With DFT-r2SCAN, we obtain for a (110)-oriented surface of Co3Al2Si (space group P4/mmm) (3.9 Å thick) an avg. NN distance r_NN of 2.402 Å, a distance between the top and bottom atomic planes of the slab of 2.054 Å and a smallest interatomic separation of 2.352 Å.

With DFT-PBEsol, we obtain for the (010) surface of ZrPdSn (space group Pnma) (4.5 Å film) an avg. NN distance r_NN of 2.755 Å, a distance between the top and bottom atomic planes of the slab of 2.984 Å and a smallest interatomic separation of 2.741 Å.